formula & symmetry & case & method & remark & result \\
\hline
Co5Te6 & - & film, in (10-11) orientation,, slab thickness of about 11 Å & HSE06 & - & work function 4.74 eV \\
(10-10)-oriented In3NiRh2Mg3 surface & P-62m, hexagonal & d_slab = 6.5 Å & r2SCAN+rVV10 & - & work function 4.20 eV \\
Ti3Pd4Al & Pmma & neutral Al vacancy, 32-atom cell, from the pure elements & PBEsol & - & formation energy 2.10 eV \\
Y3Pd2Zn & P-3m1 & (10-10) surface, 12.8 Å film & HSE06 & doubtful: it includes the strain energy of another functional's geometry & surface energy 1.12 J/m² \\